{"formula": "Ir on W's site in free-standing monolayer 2H-WSe2", "xc": "HSE06 hybrid DFT", "equilibrium charge state at midgap [e]": 0.00, "highest accessible stable charge state q [e]": 1, "most negative thermodynamically stable charge [e]": -1}
{"formula": "free-standing 2H-phase MoS₂ monolayer with one S atom replaced by CH", "xc": "r²SCAN+rVV10", "equilibrium charge state at midgap [e]": -1}
{"formula": "Al on B's site beside a vacancy of N in free-standing monolayer h-BN", "xc": "dielectric-dependent range-separated hybrid r²SCAN", "equilibrium charge state at midgap [e]": 0.00, "highest accessible stable charge state q [e]": 1, "most negative thermodynamically stable charge [e]": -1}
{"formula": "Bi_S in free-standing monolayer 2H-WS₂", "xc": "HSE06 hybrid DFT", "remark": "a charge is only barely stable", "equilibrium charge state at midgap [e]": -1, "highest accessible stable charge state q [e]": 1, "most negative thermodynamically stable charge [e]": -1}
{"formula": "Nb on Mo's site beside an adatom of H in free-standing monolayer 2H-MoSe2", "xc": "rev-vdW-DF2", "equilibrium charge state at midgap [e]": 0.00}